When SrYMgTaO6 [P21] is calculated with DFT-HSE06, the calculated smallest direct gap is 6.06 eV.